First-principles data

At the r2SCAN+rVV10 level, the reaction O-H* + SiMe3(NC4H8) → O-SiMe2(NC4H8)* + CH4 (first ligand exchange) on amorphous SiO2 with 4.1 OH per nm² (1.45 nm² cell) (remark: one patch of a glass that a learned potential made; the reference surface relaxed to a lower form) shows a Bader charge of the reacting O atom at the transition state of -1.53 e, a Bader charge of the reacting H atom at the transition state of 0.41 e, a Bader charge of the reacting Si atom at the transition state of 2.97 e and a Bader charge of the reacting C atom at the transition state of -0.64 e.